Simulation summary

crystal, space group, system, theory, remark, result
"single Pb atom on Se-deficient freestanding monolayer 1H-WSe2, one Se atom removed from the top surface", -, -, r²SCAN+rVV10, this method missed its lab check, "maximum binding energy over all sites, relative to the free atom (positive = bound) 3.03 eV; transition-state energy for penetration relative to the free atom 4.16 eV; energy of the Pb atom at its global minimum site, bulk Pb as reference 0.07 eV; ΔE_TS for passing through the sheet (ref. bulk Pb) 7.26 eV; energy of the most strongly bound site measured from the adatom state on the pristine sheet -2.11 eV; relative energy of the pass-through transition state (zero: adatom on pristine sheet) 5.08 eV"
clean α-Al2O3(1-102) surface, -, "etch step HBr(g) → Br (on 1 Al) + H (on 1 O) (HBr splitting its H-Br bond, starting over Al and O), computational cell spanning 1.22 nm² in the surface plane", r²SCAN+rVV10, not checked against measurements, energy of reaction (infinitely separated reactants to product) -2.05 eV
Cl/Si(001)-(2×1), -, "reaction SiH2(g) + Cl* → SiH2Cl* (insertion in a surface bond) at a surface Ge atom next to Ge, cell cross-section 2.36 nm² parallel to the surface", RPBE//r²SCAN+rVV10, not checked against measurements; a lower path may exist; a structure isn't fully relaxed, saddle-point energy relative to the separated reactants -0.99 eV
Cl2 adsorbed on the bare (111) facet of Al, -, "coverage 0.91 per nm², reacted: split into 2 × Cl (on Al), 1 Cl-Cl bond opened", vdW-DF2, the same calculation in r2SCAN+rVV10 missed its lab check, adsorption energy of the reacted state relative to the gas-phase molecule (negative if exothermic) -4.66 eV
cubic diamond (carbon), -, "monovacancy neighboring substitutional As (V_C–As_C), spin-1 center with charge +1, near-D_3d configuration", PBEsol on HSE06 geometries, such values missed their lab check; not corrected for spin contamination, ZFS parameter D (spin-spin only) 585 MHz; unsigned ZFS E value (electron spin dipolar term only) 0.00 MHz
cubic silver, Fm-3m, "freestanding 1.31-nm-diameter nanowire oriented along the [100] direction, 32 atoms/cell, 300 K, I ∥ wire axis", PBEsol + non-self-consistent spin-orbit coupling on rescaled r²SCAN geometries, not checked against measurements, "ballistic conductance 13.7 G₀; ballistic electrical conductance divided by cross-section area 0.808 ×10¹⁵ S/m²; ballistic conductance per unit area normalised by its bulk value 0.929; relative conductivity σ/σ_bulk (constant-τ approximation, same τ for both) 0.648"
4H-silicon carbide, -, "C monovacancy (V_C), 4H polytype, charge +1, spin 1/2, on the quasi-cubic site of C, about Cs symmetry, nucleus: Si with 3 C at 1.85 to 1.90 Å, with the most spin", PBEsol on HSE06 geometries, -, spin density integrated over the atom's Voronoi cell 0.173 electrons
"perovskite SrTiO3:Y,F (1 Y_Ti + 1 F_O per 4 f.u.)", -, "lowest in energy of the arrangements tried, cell shape and volume relaxed, space group P1", HSE06 on r²SCAN+rVV10 geometries, not checked against measurements, computed band gap 3.8 eV